Calculations on P substituting for S (P_S) in Mg₉W₁₂(OH)₂S₂₄Br₁₆ (P3) with the study of a defect (r2SCAN+rVV10, against HSE06's band edges) yield a defect's formation energy in mid-gap, under the growth that favours it of 2.10 eV.